Calculated properties

Hf3Pd4Ge2Si2 in C2/m, #12, neutral vacancy on the Pd sublattice (V_Pd), 33-atom simulation cell, with respect to the elemental phases; r2SCAN; ΔEf 1.86 eV